Computed values

NaGaW2O8 (space group P2/c) was studied in DFT-HSE06, where its magnetic moment equals 0.0 μ_B/atom.